{"formula": "4H-SnS2", "sg": "P63mc", "xc": "r²SCAN+D3(BJ)", "remark": "doubtful: it includes the strain energy of another functional's geometry", "ΔH_f [eV per atom]": -0.59, "measured": "SnS2 (P-3m1): formation enthalpy = -153.6 kJ/mol (298 K)"}